Computed values

1. Li1 Mo1 O6 V1 (Cc, monoclinic): DFT-PBE formation energy -2.14 eV per atom
2. 6R-tantalum disulfide (R3m, rhombohedral): r²SCAN+rVV10 (remark: the magnetic order is undecided) magnetic moment 0.00 μB per atom
3. Cr2 F3 Fe2 O5 (Amm2, orthorhombic), double counting: following, kelvin: 600: PBEsol+DMFT at 600 K, paramagnetic gap of the paramagnet by DMFT 0.0 eV, paramagnet's largest lasting local moment along one axis by DMFT 4.6 μB, largest instantaneous local moment along one axis by DMFT 4.66 μB
4. Sr5Ge3 (I4/mcm): DFT-PBE density 4.10 g/cm³, energy above competing phases 3 meV/atom, cohesive energy 2.96 eV/atom, states at Fermi level 0.37 per eV per atom